{"compound": "thermal ALD of NiSi on Ni/Si-terminated NiSi(010) (axes b < a < c) from Ni(CH2CHCH2)Cp, then SiH4, then H2", "system": "doses: 10 Pa for 2 s then 100 Pa for 10 s then 100 Pa for 10 s, with 5 s purges", "method": "a mean-field microkinetic model on r²SCAN+rVV10//rev-vdW-DF2 (worse than guessing on published processes)", "remark": "this model missed its lab check; growth from the precursor alone may be false; the precursor already loosens a ligand as it lands; the model has no sink for the precursor's carbon, so any that stays limits growth; saturation is unsure, as dense layers rebuild the surface; no growth of NiSi, with solid SiC favoured; that may be false, as this functional puts deposition too far uphill; not yet steady; a gap in growth may be false, as a full layer can jam in the model", "net Ni growth per cycle (400 °C) [atoms/nm²]": 0.00, "net Si growth per cycle (400 °C) [atoms/nm²]": 0.00}
{"compound": "Ni2Si thermal ALD (Ni(PF3)4 → SiH2I2) on Ni-terminated delta-Ni2Si(100) (b < a < c)", "system": "doses: 10 Pa for 2 s then 100 Pa for 10 s, with 5 s purges", "method": "a mean-field microkinetic model on optB88-vdW//rev-vdW-DF2 (worse than guessing on published processes)", "remark": "this model missed its lab check; growth from the precursor alone may be false; some by-products' volatility is assumed; saturation is unsure, as dense layers rebuild the surface; unlimited, CVD-like growth from an endless supply of gas, off the film's composition; not yet steady", "net Ni growth per cycle (100 °C) [atoms/nm²]": 1.4, "net Si growth per cycle (100 °C) [atoms/nm²]": 2.9, "net Ni growth per cycle (200 °C) [atoms/nm²]": 0.80, "net Si growth per cycle (200 °C) [atoms/nm²]": 1.6, "net Ni growth per cycle (300 °C) [atoms/nm²]": 0.72, "net Si growth per cycle (300 °C) [atoms/nm²]": 1.4}